- Ca3PtZn3 [C2/m], (20-1) surface, ending in Ca over Ca, Ca and Zn: r²SCAN tensile surface stress τ averaged over in-plane directions 0.6 N/m
- m-HfO2, Lu-Ta pair (Lu_Hf–Ta_Hf): HSE06 magnetic moment (q = +1) 1 μ_B, magnetic moment (q = 0) 0 μ_B, magnetic moment (q = -1) 1 μ_B, magnetic moment (q = -2) 2 μ_B
- ordered Sr0.5Ca0.5O2 [C2/m], (001) surface plane, top layer O, then Sr and, on the other side, top layer O, then Ca: r²SCAN average surface energy of the two slab faces 0.61 J/m², E − E_VBM of occupied surface states 0.31 eV, mean surface stress (fxx + fyy)/2 (tension positive) 1.8 N/m
- InVO4 [Cmcm], V on In's site, in the growth that favours it most: r²SCAN with HSE06 band edges E_form (EF at midgap) 0.15 eV
- KNaNdTaO5 [P4/nmm], O vacancy (V_O), 8j site at (0.02, 0.02, 0.67): HSE06 (remark: further charges may be stable; 4f levels left out) trap level Et − Ev (2+/0) 3.91 eV, trap depth Ec − Et (2+/0) 1.06 eV
- Ag10Si3S11 [P-1], interstitial H, in the growth that favours it most: r²SCAN with HSE06 band edges E_form (EF at midgap) 1.44 eV
- hexagonal diamond Si, substitutional P (P_Si), in the growth limit that most favours this defect: r²SCAN with HSE06 band edges formation energy in the +1 charge state with the Fermi level at the valence band maximum -0.07 eV, formation energy in the 0 charge state with the Fermi level at the valence band maximum 0.88 eV
- MgCdSi2As4 [I-4], Sm on the Cd site (Sm_Cd): r²SCAN with HSE06 band edges (remark: 4f levels left out) trap level Et − Ev (+/0) 1.65 eV, trap depth Ec − Et (+/0) 0.24 eV, trap level Et − Ev (0/-) 1.83 eV, trap depth Ec − Et (0/-) 0.05 eV
- SbTe2Se6 [C2/m], (40-1) surface, ending in Se over Te, Se, Se and Sb: r²SCAN+rVV10 specific surface energy 0.30 J/m²
- rhombohedral LaAlO3, H hopping between interstitial positions, charge state +1: HSE06 (remark: this method missed its lab check) ΔEm for three-dimensional migration 0.21 eV
- Rb5LiO2Te [P4/mmm], O on the Te site (O_Te): r²SCAN+rVV10 with HSE06 band edges photoluminescence linewidth at 300 K for recombination of a conduction-band electron with the defect in charge state +1 0.38 eV
- Ca2NBr [R-3m]: r²SCAN convex hull distance ΔE_hull 0.0 meV atom⁻¹, cohesive energy (E_coh) 4.21 eV per atom, calculated density 3.55 g/cm^3
- NbSiP [P4/nmm], (101) surface, ending in P over Si: r²SCAN work function 5.09 eV
- CdBe4Te5 [I-4m2], (001) surface plane, top layer half a plane of Cd, then Te, from the bulk band edges: HSE06 ionization energy 4.28 eV
- SrCaGe [Pnma], neutral Ca vacancy (V_Ca), Ca-rich conditions: r²SCAN formation energy before geometry optimization 3.08 eV
- Y3HfRh4 [P4/mmm], (001) surface plane, top layer Y, then Rh and, on the other side, top layer Rh, then Hf: r²SCAN average surface energy of the two slab faces 1.79 J/m², mean surface stress (fxx + fyy)/2 (tension positive) 0.2 N/m
- CaLa2Se3 [P-3m1], (10-10) surface plane, top layer Se (out of LaSe), then La (out of LaSe) and CaSe: r²SCAN+rVV10 work function 3.64 eV
- Mg2Rh3Zn [Cmmm], (110) surface, ending in Rh over Mg, Rh and Zn: r²SCAN work function 4.30 eV
- Er2MgSe4 spinel, small electron polaron: r²SCAN+rVV10 (remark: no self-trapped carrier was found) stabilisation energy of the self-trapped state 0.00 eV
- BaGe2 [Pnma], Ga on the Ge site (Ga_Ge), 4c site (0.42, 0.25, 0.59): r²SCAN with HSE06 band edges trap level Et − Ev (0/-) 0.26 eV, trap depth Ec − Et (0/-) 0.73 eV
- Sc2(SeO3)3 [P63/m], C on O's site, site 12i at 0.17 0.75 0.58: r²SCAN with HSE06 band edges (remark: further charges may be stable) ZPL energy for hole capture by the 0 charge state 2.86 eV, relaxation energy E_rel (hole capture, initial charge 0) 1.72 eV, emission peak energy for radiative hole capture in charge state 0 1.14 eV, PL FWHM (300 K, hole capture, initial charge 0) 0.78 eV
- wurtzite ZnO, La hopping between interstitial positions, charge state +3: r²SCAN (remark: In r2SCAN a form with the displaced host atom further from the guest, or the host further rearranged, lies up to 0.5 eV below the lowest compact form; this method missed its lab check) ΔEm for three-dimensional migration 1.25 eV
- Sr5Sn2P6 [Pbam], (100) surface plane, top layer half a plane of Sr, then P, from the bulk band edges: HSE06 E_vac − E_CBM 2.13 eV
- Y5Ge2Sn2 [Cmce], random alloy: r²SCAN (remark: The cell didn't keep the structure that is given, since it was strained by 5%, so its values are those of a distorted form) ΔH_mix 15.9 meV atom⁻¹, mixing enthalpy interaction parameter 0.143 eV per shared site, calculated density 5.78 g/cm^3, relative volume deviation from Vegard's law 0.2 %